{"formula": "HfSeTe", "case": "sheet, +6% biaxial strain in its plane", "xc": "PW91", "total energy per atom referenced to zero strain [meV per atom]": 68.67, "average in-plane stress σ_2D (+ tensile, − compressive) [N/m]": 3.683}
{"formula": "GdNi", "sg": "#63", "case": "-2.4% uniaxial strain along [001]", "xc": "MACE-MPA-0 (machine-learned potential)", "total energy per atom referenced to zero strain [meV per atom]": 1.312, "σ (uniaxial, tension positive) [GPa]": -0.824}
{"formula": "CeYCo6B4", "sg": "#191", "case": "-3% biaxial strain in the (0001) plane", "xc": "PBEsol", "remark": "doubtful", "total energy per atom referenced to zero strain [meV per atom]": 22.64}
{"formula": "Sn2CSi", "sg": "#160", "case": "-1% biaxial strain in the (0001) plane", "xc": "PET-OMAD-S (machine-learned potential)", "total energy per atom referenced to zero strain [meV per atom]": 1.859, "⟨σ_∥⟩ (tension positive) [GPa]": -1.444}